Simulation summary

Within HSE06, a neutral Al vacancy (next to 9 Al and 2 Ru) in Al12RhRu (space group Amm2, No. 38) (relative to the pure elements, supercell of 28 atoms) (remark: doubtful: it includes the strain energy of another functional's geometry) is found to have a formation energy of 0.92 eV.

Neutral antisite vanadium on the La sublattice in VZnLa2O6 (space group R-3, No. 148) (relative to the pure elements, supercell of 30 atoms) was studied in N12 (remark: doubtful: it includes the strain energy of another functional's geometry), where its formation energy equals 5.07 eV.

A neutral C vacancy (next to 1 Nb and 5 Zr) in Zr3NbC4 (space group Cmmm) (32-atom cell, from the pure elements) was studied in r2SCAN+SOC, where its formation energy equals 1.25 eV.

A neutral P vacancy (site 3 of 4) in AlGaB2P4 (space group Cm, No. 8) (relative to the pure elements, supercell of 32 atoms) was studied in BLYP (remark: doubtful: it includes the strain energy of another functional's geometry), where its formation energy equals 3.43 eV.

A neutral Te vacancy (site 4 of 6) in CdHg5Te6 (space group P3m1) (36-atom cell, from the pure elements) was studied in r2SCAN+D3(BJ)-ATM+SOC (remark: doubtful: it includes the strain energy of another functional's geometry), where its formation energy equals 1.70 eV.

A neutral In vacancy (9-fold site) in IrIn5 (space group I4/mcm) (24-atom cell, Ir-rich) was studied in PBEsol (remark: doubtful), where its formation energy equals 0.29 eV.

A neutral Y vacancy (site 2 of 2) in Y3LaTe4 (space group Cmmm, No. 65) (relative to the pure elements, supercell of 32 atoms) was studied in PBEsol, where its formation energy equals 0.64 eV.

Within BEEF-vdW, a neutral O vacancy (site 3 of 3) in Hf3ZrO8 (space group C2/m) (36-atom cell, from the pure elements) (remark: doubtful: it includes the strain energy of another functional's geometry) is found to have a formation energy of 6.94 eV.

Neutral interstitial H in Ta2ZrMgO8 (space group P2, No. 3) (relative to the pure elements, supercell of 24 atoms) was studied in MACE-MPA-0+D3(BJ) (machine-learned potential), where its formation energy equals 0.04 eV.

Within HSE06, neutral antisite Mo on the Si sublattice (next to 1 Mo, 5 Si and 4 Zr) in MoZr2Si6 (space group C222, No. 21) (relative to the pure elements, supercell of 36 atoms) (remark: doubtful: it includes the strain energy of another functional's geometry) is found to have a formation energy of 2.58 eV.

Within PET-OMat-S (machine-learned potential), a neutral Cu interstitial in CuNiIrS4 (space group Imma) (28-atom cell, from the pure elements) is found to have a formation energy of 0.87 eV.

Within PET-OMat-S (machine-learned potential), neutral antisite Ti on the Ir sublattice in Ir2Ti3Ge3 (space group P-62m, No. 189) (relative to the pure elements, supercell of 24 atoms) is found to have a formation energy of 1.91 eV.